Calculated properties

Within DFT (LDA), a nanosheet of TiMoTe4 is found to have a DOS near EF (about ±0.2 eV) of 0.669 states/eV per atom.